According to DFT (PBEsol), cubic HfZnF6 (space group Fm-3m, no. 225) (-3.6% biaxial strain in the (110) plane, other dimensions held) has a calculated VBM–CBM gap of 5.99 eV.

According to HSE06@PBE, monoclinic Ge2NPO (space group Cc, no. 9) has a calculated VBM–CBM gap of 3.32 eV.

At the DFT (PBEsol) level, Pd3Ni3GeSi2 (space group P-6) (+2.4% biaxial strain in the (0001) plane, other dimensions held) shows a calculated VBM–CBM gap of 0.00 eV.

According to DFT (PBE), orthorhombic Al7Co4Ir (space group Pmmm, no. 47) (+1% biaxial strain in the (001) plane) has a calculated VBM–CBM gap of 0.00 eV.

According to r²SCAN+rVV10, Pb2NiN2 (space group I4/mmm) has a calculated VBM–CBM gap of 0.00 eV.

According to r2SCAN meta-GGA, TaNbO4 (space group Pmmm) (-0.5% uniaxial strain along [010]) has a calculated VBM–CBM gap of 0.00 eV.

At the DFT (PBE) level, trigonal PtPdCo (space group P3m1, no. 156) (on the lattice of CoPdNi) shows a calculated VBM–CBM gap of 0.00 eV.

According to r2SCAN meta-GGA, beta-SnS (space group Cmcm, no. 63) has a calculated VBM–CBM gap of 0.42 eV. In the lab, SnS (orthorhombic, Pnma) shows a band gap of 1.1 eV (approximate).